Crystal  Space group  Functional  Enthalpy of formation [eV atom⁻¹]
monoclinic Rb$_{6}$PdGe$_{2}$S$_{8}$  C2/m, #12  rev-vdW-DF2  -1.00